Simulation summary

β-gallium(III) oxide, Mg_Ga–V_Ga, Ga sites: CN = 4 to O, d_avg = 1.84 Å, and CN = 6 to O, d_avg = 2.00 Å, M = 2 μB (q = -2), 1 μB (q = -3), metastable at q = -3 by HSE06 + one-dimensional multiphonon theory (remark: the pair isn't bound at some charges; the host also self-traps holes; its two charges lie on unlike sites; from an extrapolated curve; other routes probably dominate; such values missed their lab check badly, and real capture can be far faster) -> σp (direct multiphonon, 300 K, q = -3) 2.8e-17 cm², σp (direct multiphonon, 150 K, q = -3) 1.1e-17 cm², σp (direct multiphonon, 450 K, q = -3) 9.9e-17 cm², hole capture coefficient Cp at 300 K by direct multiphonon capture, initial charge state -3 1.7e-10 cm³/s, Ea of the hole-capture cross-section σp(T) around 300 K (initial charge state q = -3) 0.07 eV
the gas-phase protolysis InCl3 + HN(CH3)2 → In(N(CH3)2)Cl2 + HCl by r2SCAN-D4//ωB97X-D3(BJ) -> ΔH of reaction at 298 K 87.2 kJ/mol
gaseous NHF2, name: difluoroamine by binary-encounter-Bethe (BEB) theory on G0W0 levels//ωB97X-D3(BJ) (remark: not checked against measurements) -> electron ionization (EI) cross-section peak energy 112 eV
rutile TiO2 [P42/mnm], F on O's site next to Mg on Ti's site, charge 0, spin 1/2, about C1 symmetry, nucleus: O with 3 Ti at 1.93 to 2.06 Å, 2.69 Å from the atom with the most spin, mean of 2 alike by DD-PBE0 on HSE06 geometries (remark: this charge is never the stable one) -> a_iso(¹⁷O) -7.63 MHz, electron–nuclear dipolar coupling constant T for ¹⁷O (A∥ = A_iso + 2T) -7.67 MHz, nuclear quadrupole coupling constant of ¹⁷O 1.61 MHz, atomic spin population (Voronoi partitioning) 0.045 electrons
4H-silicon carbide, Ca_C, 4H, C(h) site, q = +2, Ca off-center, no phonon–carrier scattering, defect density 1e20 cm⁻³, orientational average by r2SCAN + T-matrix and Boltzmann transport (remark: this method missed its lab check on dopants that give free carriers; the defect's scattering is probably a little low; may not be converged in the phonon mesh; rough, as its electronic state depends on the k-points) -> κL reduction at 300 K 66 %, extra thermal resistivity at T = 300 K 4.6 m K/kW
Cl_O in amorphous Ga-Zn oxide (Ga:Zn = 5:1), averaged across sites by HSE06 (remark: a learned potential made the glass; not checked against measurements; a lower hop is often missed; one hop doesn't show how mobile it is) -> minimum hopping barrier Eb of Cl in charge state +1 1.64 eV
initially bare Rh(111), after adsorbing 4.0 Br per nm², 0.75 nm² cell by r2SCAN+rVV10 (remark: r2SCAN+rVV10's magnetism here may be an artefact) -> avg. Bader charge of Br(ads) (fcc hollow, bound to 3 Rh) -0.30 e, avg. Br-Rh bond length (fcc hollow, added Br bonded to 3 Rh) 2.556 Å
interstitial C defect in the near-interface region of a SiO2/4H-SiC(1-100) stack, 0.6 Å past interface 2 into the amorphous SiO2, for q = +2 bound to 1 O + 1 Si, for q = -2 bound to 3 Si by HSE06 (remark: one site in one model; this method missed its lab check) -> E_opt(+1 → 0) above EV of 4H-SiC 1.41 eV, E_rel (q: +1 → 0, after the vertical transition) 0.68 eV, E_opt(0 → +1) above EV of 4H-SiC 0.12 eV, E_rel (q: 0 → +1, after the vertical transition) 0.60 eV, ΔQ (+1/0) 1.1 amu^½ Å